We ran r2SCAN on an O atom (bonded to 1 In, 1 Ga and 1 Zn; 2.79 Å from the defect) at an O vacancy holding one H (charge +1; as H on metal; the missing O was bonded to 2 In and 1 Ga; nearest metals Ga at 1.8 Å, In at 2.3 Å, In at 2.7 Å, Zn at 3.2 Å and In at 3.5 Å) in amorphous InGaZnO4 of low density (4.75 g/cm³) (remark: such values missed their lab check; a learned potential made the glass) and found that its ¹⁷O NMR quadrupolar coupling parameter C_Q is 5.60 MHz and its quadrupolar asymmetry is 0.37.